Simulation summary

RuH(PF3)4* ⟶ RuH(PF3)3* + PF3* dissociation on the mixed Ru/Si-terminated (110) facet of RuSi (CsCl type) / optB88-vdW//rev-vdW-DF2 (remark: this method puts whole depositions too far uphill) / ΔE_r (each adsorbed species calculated separately) -2.19 eV
the reaction SiH2OH* → SiH2* + OH* on Si-terminated tetragonal WSi2(112) / rev-vdW-DF2 (remark: not checked against measurements) / ΔE_r (each adsorbed species calculated separately) -0.37 eV
Ir(111) with 1.0 Cl per nm² on its terrace, etch step *IrCl2 + *Cl → IrCl3(g) (the Ir is an adatom, and takes Cl from the terrace), 1.02 nm² cell / rev-vdW-DF2//r2SCAN+rVV10 (remark: not checked against measurements; other bonds change too; the initial surface has a lower form; the open-shell product is less sure) / energy change of reaction through to fully separated products 4.37 eV
the reaction CH3C(CH2)CH3* → CH3C(CH)CH3* + H* on Rh(111) / RPBE//rev-vdW-DF2 (remark: not checked against measurements) / ΔE_r (each adsorbed species calculated separately) -0.12 eV
the reaction Ru(hfac)(CO)* → Ru(CO)* + hfac* on Ru(0001), hfac: hexafluoroacetylacetonate / RPBE//rev-vdW-DF2 (remark: this method puts whole depositions too far uphill) / ΔE_r (each adsorbed species calculated separately) 0.14 eV
chlorine transfer from adsorbed Ta(NH2)Cl3 to the N-terminated ε-TaN(10-11) surface to form adsorbed Ta(NH2)Cl2 / r2SCAN+rVV10//rev-vdW-DF2 (remark: this method puts whole depositions too far uphill) / ΔE_r (each adsorbed species calculated separately) -0.69 eV
dissociation of adsorbed SiHN(CH3)2 into SiN(CH3)2* and H* on Si-terminated t-MoSi2(112) (tetragonal) / rev-vdW-DF2 (remark: not checked against measurements; the surface itself rearranges) / ΔE_r (each adsorbed species calculated separately) 0.06 eV
bare Mo(110) slab, reaction Ru(tmm)(CO)3 → Ru(tmm)(CO)2* + CO* (Ru(tmm)(CO)3 = tricarbonyl(trimethylenemethane)ruthenium) at a full inhibitor layer of trimethoxy(propyl)silane (bound by Si(nPr)(OMe)3 → SiC5H13O2* + CH2O* + ½ H2; 2.0 per nm²), 1.54 nm² surface unit cell / r2SCAN+rVV10 (remark: not checked against measurements; the inhibitors move aside, over an unknown barrier) / final-state energy with products adsorbed, relative to reactants at infinite separation -1.09 eV
the reaction CH2CH* → CH2* + CH* on Al/Ni-terminated NiAl(110) / r2SCAN+rVV10//rev-vdW-DF2 (remark: not checked against measurements) / ΔE_r (each adsorbed species calculated separately) 0.48 eV
amorphous TiO2 surface bearing 4.1 OH groups per nm², reaction O-H* + HfCl4 → O-HfCl3* + HCl at a full inhibitor layer of 3-hexyne (bound by hexyne + H* → C6H11*; 2.7 per nm²), 1.46 nm² surface unit cell / HSE06-D3(BJ)//r2SCAN+rVV10 (remark: not checked against measurements; one patch of a glass that a learned potential made; the separated products may be too high) / reaction energy from the separated reactants to the separated products -0.67 eV
(111) surface of silicon with one H atop every top-layer Si atom, etch step (*Si)GeI3 + H(g) → *Si• + GeHI3(g) (H• breaking the last Ge-Si back bond, from the Ge side), surface unit cell of 1.15 nm² / HSE06-D3(BJ)//r2SCAN+rVV10 with a ωB97M-V cluster correction (remark: not checked against measurements; its electronic state is in doubt) / final-state energy before desorption, relative to the separated reactants -0.88 eV / desorption energy of the gaseous reaction product 0.64 eV
bare TiN(100) surface, reaction Mo(PhEt)2 → C16H19Mo* + H* (by C-H scission, on the surface's metal atoms; Mo(PhEt)2 = bis(ethylbenzene)molybdenum), 1.16 nm² surface unit cell / RPBE//r2SCAN+rVV10 (remark: not checked against measurements; a structure isn't fully relaxed) / final-state energy with products adsorbed, relative to reactants at infinite separation 2.41 eV
CH2C* → CH2* + C* on the Ni-terminated δ-Ni2Si(100) surface (b < a < c) / r2SCAN+rVV10//rev-vdW-DF2 (remark: not checked against measurements) / ΔE_r (each adsorbed species calculated separately) 1.08 eV
splitting of CHNH* into CH* + NH* on the mixed nickel/silicon-terminated NiSi(111) surface / optB88-vdW//rev-vdW-DF2 (remark: not checked against measurements) / ΔE_r (each adsorbed species calculated separately) -0.42 eV
amorphous SiO2 with 4.1 OH groups per square nanometer, reaction O-H* + O-Zr(NEtMe)3* → (O)2Zr(NEtMe)2* + HNEtMe (later ligand exchange; following O-H* + Zr(NEtMe)4 → O-Zr(NEtMe)3* + HNEtMe; the grafted Zr is bonded to one O of the surface), surface cell area 1.45 nm² / HSE06-D3(BJ)//r2SCAN+rVV10 (remark: not checked against measurements; one patch of a glass that a learned potential made) / reaction energy to separated products at the most favorable site found -0.14 eV
splitting of Co(PF3)3* into Co(PF3)2* + PF3* on the mixed cobalt/silicon-terminated CoSi(100) surface / rev-vdW-DF2 (remark: this method puts whole depositions too far uphill; a bond is so stretched that an adsorbate may be little more than its pieces) / ΔE_r (each adsorbed species calculated separately) -1.13 eV
reaction AlH2(dmap)* → AlH2* + dmap* on Cu(111), dmap: 1-dimethylamino-2-propoxide / rev-vdW-DF2 (remark: this method puts whole depositions too far uphill) / ΔE_r (each adsorbed species calculated separately) 1.30 eV
amorphous Al2O3 surface bearing 7.2 OH groups per nm², reaction O-H* + MoO2Cl2 → O-MoO2Cl* + HCl at a full inhibitor layer of butyltrihydroxysilane (bound by Si(nBu)(OH)3 + OH* → SiC4H11O3* + H2O; 3.6 per nm²), less one molecule per cell,, 1.11 nm² surface unit cell / optB88-vdW//r2SCAN+rVV10 (remark: not checked against measurements; one patch of a glass that a learned potential made; the separated products may be too high; the slab has a lower form) / reaction energy from the separated reactants to the separated products -0.44 eV
Si0.5Ge0.5(100)(2×1) with one H per dimer atom, etch step F2(g) → 2 F (together on the site's own Si), with the surface's Ge-Si and Si-H parted (the first reaction of F2 near the Si-Ge dimer bond of (*Ge)2(*GeH)SiH), initial Ge site coordination: 1 H at 1.54 Å + 3 Si at 2.40/2.41/2.44 Å, A_cell = 1.22 nm² / r2SCAN+rVV10 (remark: not checked against measurements; one random arrangement of the alloy; other bonds change too) / ΔE_rxn (separated reactants → product) -7.38 eV
splitting of chemisorbed C2H2 into adsorbed CHC and a hydrogen adatom on Al-terminated Al3Ta(110) / RPBE//rev-vdW-DF2 (remark: not checked against measurements) / ΔE_r (each adsorbed species calculated separately) 0.60 eV
β-Si3N4(0001) with 6.0 NH2 and 6.0 NH per nm², etch step (*N)2SnF2 + HCl(g) → (*N)SnClF2 + *NH (HCl breaking the Sn-N back bond; once the site has reacted with 1 HF; Sn in place of the reacting Si atom; the site also has a dative bond to *NH2), 1.50 nm² cell / rev-vdW-DF2//r2SCAN+rVV10 (remark: not checked against measurements; other bonds change too) / energy change on forming the product from the separated reactants at the most favourable site identified -1.22 eV
SiHN(C(CH3)(NCH(CH3)2))(CH(CH3)2)* → SiN(C(CH3)(NCH(CH3)2))(CH(CH3)2)* + H* on the Co/Si-terminated CoSi2(110) surface / RPBE//rev-vdW-DF2 (remark: not checked against measurements) / ΔE_r (each adsorbed species calculated separately) -1.01 eV
otherwise hydrogen-covered 4H-SiC(11-20), reaction Br* + H* → HBr(g) (recombinative desorption) at two bonded surface atoms (Si-Br and C-H), surface cell area 1.07 nm² / RPBE//r2SCAN+rVV10 (remark: not checked against measurements) / net reaction energy to the desorbed, separated products 3.19 eV / E_rxn, adsorbed final state, no desorption 3.34 eV / energy cost of desorbing the gaseous product from the surface -0.15 eV
decomposition of chemisorbed or physisorbed CH2NH2 to surface-bound CHNH2 and H on Al/Sc-terminated Al3Sc(111) / rev-vdW-DF2 (remark: not checked against measurements) / ΔE_r (each adsorbed species calculated separately) -0.21 eV
the reaction CH3CHC* → CH2CHC* + H* on Ni(111) / r2SCAN+rVV10//rev-vdW-DF2 (remark: not checked against measurements) / ΔE_r (each adsorbed species calculated separately) 0.22 eV
elementary step OSiO* + * → SiO* + O* on C54-TiSi2(111) with Si termination / rev-vdW-DF2 (remark: not checked against measurements) / ΔE_r (each adsorbed species calculated separately) 0.13 eV
the reaction Ti(N(CH3)2)2Cl* + AlH(CH3)2Cl* → Ti(N(CH3)2)2(CH3)Cl* + AlH(CH3)Cl* on Al-terminated Al3Ti(110) / r2SCAN+rVV10//rev-vdW-DF2 (remark: this method puts whole depositions too far uphill) / ΔE_r (each adsorbed species calculated separately) 0.02 eV
otherwise H-covered Ge(001)-2×1, reaction SiH2* → Si* + H2(g) (elimination from an adsorbed fragment; the group's H leaves with one of its own H atoms) bridging neighbouring atoms of two dimers in one row (Ge and Ge), 2.56 nm² cell / HSE06-D3(BJ)//r2SCAN+rVV10 (remark: not checked against measurements) / net reaction energy to the desorbed, separated products 1.27 eV / E_rxn, adsorbed final state, no desorption 1.23 eV / energy cost of desorbing the gaseous product from the surface 0.04 eV
fluorinated β-Ga2O3(010), with 11.6 F per nm², ligand transfer F* + Zn(C2H5)2 → C2H5* + ZnF(C2H5), which hands C2H5 to a top Ga atom (originally bonded to 3 F and 2 O), 1.37 nm² cell / r2SCAN+rVV10 (remark: not checked against measurements; the product has a lower form; the surface is metastable, as it has a lower form) / reaction energy from the separated reactants to the separated products 0.40 eV / desorption energy of the gaseous reaction product 2.48 eV
Cu2O(100) with 5.6 bridging OH/nm² (model of native copper oxide), reaction O-H* + TiCl4 → O-TiCl3* + HCl, 1.43 nm² surface unit cell / rev-vdW-DF2//r2SCAN+rVV10 (remark: not checked against measurements; other bonds change too) / final-state energy with products adsorbed, relative to reactants at infinite separation -1.20 eV / reaction energy from the separated reactants to the separated products -0.69 eV / reaction energy for desorption of the gaseous product 0.51 eV
MoO2(NH)Br* → MoO2Br* + NH* on the Mo/N-terminated β-Mo2N(001) surface / rev-vdW-DF2 (remark: this method puts whole depositions too far uphill; the program warned about an electronic state) / ΔE_r (each adsorbed species calculated separately) 0.07 eV
non-crystalline As2Se3, reaction As-Se + H2O → As-OH + H-Se of one molecule with one As-Se bond, single typical site: bond length 2.5 Å, As under attack with 3 Se neighbors, departing Se with 2 As neighbors and a bond angle of 88° / PBE0-D3(BJ) on r2SCAN+rVV10 geometries (remark: the same calculation in r2SCAN+rVV10 missed its lab check on reaction energies; a learned potential made the glass; the attacked bond doesn't fully break) / ΔE_rxn (vs. free molecule + empty glass, negative = favourable) 0.93 eV